Within DFT-LDA, the (110) surface of MnRh (Pm-3m) (12.5 Å film) is found to have a mean nearest-neighbour (NN) spacing of 2.516 Å, an extent of the slab's atomic coordinates along the surface normal of 10.57 Å and a shortest interatomic distance d$_{min}$ of 2.447 Å.
Within DFT (PBE), a (11-20)-oriented surface of Al$_5$P$_3$Sb$_2$ (R3m, rhombohedral) (4.1 Å film) is found to have a mean nearest-neighbour (NN) spacing of 2.379 Å, an extent of the slab's atomic coordinates along the surface normal of 3.071 Å and a shortest interatomic distance d$_{min}$ of 2.304 Å.
Within DFT (PBE), a (110)-oriented surface of NbNiSi (F-43m, cubic) (10.0 Å film) is found to have a mean nearest-neighbour (NN) spacing of 2.399 Å, an extent of the slab's atomic coordinates along the surface normal of 8.193 Å and a shortest interatomic distance d$_{min}$ of 2.331 Å.
A (0001)-oriented surface of Co$_3$Si (P6$_3$/mmc, hexagonal) (3.9 Å film) was studied in DFT (PBEsol), where its mean nearest-neighbour (NN) spacing equals 2.395 Å, its extent of the slab's atomic coordinates along the surface normal equals 2.084 Å and its shortest interatomic distance d$_{min}$ equals 2.376 Å.
Within DFT (PBEsol), the (100) surface of LiLaSb2 (P4/nmm) (8.7 Å film) is found to have a mean nearest-neighbour (NN) spacing of 2.840 Å, an extent of the slab's atomic coordinates along the surface normal of 6.503 Å and a shortest interatomic distance d$_{min}$ of 2.554 Å.
Within DFT (PBEsol), a (10-10) slab of ZrN (about 11 Å thick, with P for the outermost N) is found to have a mean nearest-neighbour (NN) spacing of 2.315 Å, a vertical distance between the top and bottom atoms of 11.17 Å and a distance from a substituted site to the nearest host atom in the film of 2.595 Å.
Within DFT (PBE), a (10-10)-oriented surface of wurtzite InAs (7.5 Å film) is found to have a mean nearest-neighbour (NN) spacing of 2.634 Å, an extent of the slab's atomic coordinates along the surface normal of 5.695 Å and a shortest interatomic distance d$_{min}$ of 2.596 Å.
A (100)-oriented surface of Ti$_3$Cr$_2$N$_5$ (C2/m, monoclinic) (8.5 Å film) was studied in DFT (PBEsol), where its mean nearest-neighbour (NN) spacing equals 1.929 Å, its extent of the slab's atomic coordinates along the surface normal equals 7.411 Å and its shortest interatomic distance d$_{min}$ equals 1.767 Å.
The (010) surface of CaCd2C3N6 (C2/m) (16.0 Å film) was studied in r2SCAN meta-GGA, where its mean nearest-neighbour (NN) spacing equals 1.509 Å, its extent of the slab's atomic coordinates along the surface normal equals 14.40 Å and its shortest interatomic distance d$_{min}$ equals 1.226 Å.
Within DFT (PBEsol), a (0001)-oriented surface of hexagonal close-packed Ru (8.5 Å film) is found to have a mean nearest-neighbour (NN) spacing of 2.572 Å, an extent of the slab's atomic coordinates along the surface normal of 6.234 Å and a shortest interatomic distance d$_{min}$ of 2.572 Å.
A (100)-oriented surface of CuAlO$_2$ (Pna2$_1$, orthorhombic) (13.0 Å film) was studied in DFT (PBEsol), where its mean nearest-neighbour (NN) spacing equals 1.781 Å, its extent of the slab's atomic coordinates along the surface normal equals 12.15 Å and its shortest interatomic distance d$_{min}$ equals 1.715 Å.
Within DFT (PBEsol), a (110)-oriented surface of zinc blende GaN (F-43m, cubic) (7.9 Å film) is found to have a mean nearest-neighbour (NN) spacing of 1.900 Å, an extent of the slab's atomic coordinates along the surface normal of 6.427 Å and a shortest interatomic distance d$_{min}$ of 1.841 Å.
Within DFT-LDA, a (110)-oriented surface of InLiO (P4/mmm, tetragonal) (4.1 Å film) is found to have a mean nearest-neighbour (NN) spacing of 2.089 Å, an extent of the slab's atomic coordinates along the surface normal of 2.333 Å and a shortest interatomic distance d$_{min}$ of 2.031 Å.
Within DFT (PBEsol), a (100)-oriented surface of WMoSi$_4$ (C2/m, monoclinic) (11.7 Å film) is found to have a mean nearest-neighbour (NN) spacing of 2.546 Å, an extent of the slab's atomic coordinates along the surface normal of 10.22 Å and a shortest interatomic distance d$_{min}$ of 2.506 Å.
The (100) surface of FeCo4 (C2/m) (7.1 Å film) was studied in DFT (PBEsol), where its mean nearest-neighbour (NN) spacing equals 2.397 Å, its extent of the slab's atomic coordinates along the surface normal equals 6.194 Å and its shortest interatomic distance d$_{min}$ equals 2.388 Å.
A (11-20)-oriented surface of ScCdInO$_4$ (R3m, rhombohedral) (3.5 Å film) was studied in DFT (PBE), where its mean nearest-neighbour (NN) spacing equals 2.067 Å, its extent of the slab's atomic coordinates along the surface normal equals 2.535 Å and its shortest interatomic distance d$_{min}$ equals 1.947 Å.